- cubic ZnAgYLa (F-43m, No. 216), Ni_Ag center, 1 in 8: r²SCAN near-Fermi-level density of states (DOS, window half-width ≈ 0.4 eV) 0.851 states/eV per atom
- tetragonal ordered Zr0.5Ti1.5Mn (P4/mmm, No. 123): r²SCAN near-Fermi-level density of states (DOS, window half-width ≈ 0.4 eV) 1.052 states/eV per atom
- Mg3IrAu2 (P4/mmm), (110) surface, 11.0 Å film: r²SCAN average nearest-neighbour interatomic distance 2.724 angstrom, geometric slab thickness excluding atomic radii 9.080 angstrom, shortest interatomic distance d_min 2.601 angstrom
- TiCu8 (I4/mmm): EAM (force field) elastic stiffness c44 54.48 GPa, Hill-averaged Poisson ratio 0.352, isotropic aggregate V_P 3.843 km/s, speed of sound (shear waves, polycrystal) 1.837 km/s, Debye temperature derived from elastic moduli 265.5 K